Calculated properties

compound & symmetry & theory & Debye temperature Θ$_{D}$ from the average sound velocity [K] \\
\hline
HfZrCN & P3m1 & r²SCAN & 557.9 \\
CaLi & Pm$\bar{3}$m & GGA-PBE & 279.0 \\
β1-NiZn & P4/mmm & GGA-PBE & 394.4 \\
BGaP$_{2}$ & P$\bar{4}$m2 & LDA & 628.6 \\